{"formula": "low-cristobalite SiO₂(101) (single-silanol coverage: 4.9 nm⁻²)", "case": "band of the Si-O stretch of O bonded to Hf and Si (mixed with the Hf-O stretch of O bonded to Hf and Si; one mode per cell) at the reacting site before the step O-HfCl3* + O → O-HfOCl2* + Cl (earlier: HfCl4 binds at O-H and loses Cl as HCl), cell area 1.6 nm²", "xc": "rev-vdW-DF2", "mean length of the stretching bonds [Å]": 1.631}
{"formula": "amorphous Si₃N₄ with 4.3 NH₂/nm² and 4.3 NH/nm²", "case": "band of the symmetric N-H stretch of weakly hydrogen-bonded NH2 bonded to Si (one mode per cell) at the reacting site after the step N-H* + SiMe3(NMe2) → N-SiMe3* + HNMe2, cell area 1.2 nm²", "xc": "rev-vdW-DF2", "remark": "one small patch, and a learned potential made the glass; the product may have lower forms", "mean length of the stretching bonds [Å]": 1.028}
{"formula": "otherwise H-covered Si(001)-2×1", "case": "band of the Si-Si stretch of SiH2 bonded to two Si (mixed with the Si-Si stretch of SiH3 bonded to Si; one mode per cell) at the reacting site after the step Si2H6(g) → Si2H5* + H* (at the two atoms of one dimer (bare Si and bare Si)), 2.4 nm² cell", "xc": "DFT-PBEsol", "remark": "the product may have lower forms", "mean length of the stretching bonds [Å]": 2.352}
{"formula": "amorphous InGaZnO4 with 6.9 OH per nm²", "case": "band of the O-H stretch of weakly hydrogen-bonded OH bonded to two Zn (one mode per cell) at the reacting site after the step O-H* + HfCl4 → O-HfCl3* + HCl, 1.2 nm² cell", "xc": "rev-vdW-DF2", "remark": "one small patch, and a learned potential made the glass; the product may have lower forms", "mean length of the stretching bonds [Å]": 0.978}
{"formula": "clean Ru(0001)", "case": "band of the Ru-O stretch of O bonded to Mo and Ru (the lower in wavenumber of 2 such; one mode per cell) at the reacting site before the step MoO2Cl* → MoO2* + Cl* (earlier: MoO2Cl2 dissociates at its bond to Cl), cell area 1.0 nm²", "xc": "DFT-PBEsol", "mean length of the stretching bonds [Å]": 2.058}
{"formula": "hydroxylated m-HfO₂(1̄11) with 2.3 terminal and 2.3 bridging OH groups per nm²", "case": "band of the antisymmetric Hf-O stretch of O bonded to three Hf (mixed with the antisymmetric Hf-O stretch of O bonded to two Hf; skeletal bend at Hf bonded to seven O; one mode per cell) at the reacting site after the step (O)2HfCl2* + H2O → (O)2HfCl(OH)* + HCl (earlier: HfCl4 binds at O-H and loses Cl as HCl, then the grafted group loses Cl as HCl to another O-H), cell area 1.3 nm²", "xc": "rev-vdW-DF2", "remark": "the product may have lower forms", "mean length of the stretching bonds [Å]": 1.961}